Simulation summary

LAK on r2SCAN geometries predicts that an O atom (bonded to 2 In and 1 Ga; to 2 In, 1 Ga and 1 Zn without the defect; 3.29 Å from the defect) at an O vacancy (charge 0; the missing O was bonded to 1 In, 1 Ga and 1 Zn; nearest metals Zn at 1.3 Å, Ga at 2.0 Å, In at 2.4 Å, Ga at 3.2 Å and Ga at 3.5 Å) in a-InGaZnO4 cooled at a rate of 270 × 10¹² K/s (remark: such values missed their lab check; a learned potential made the glass) has a quadrupole coupling C_Q of ¹⁷O of -3.32 MHz.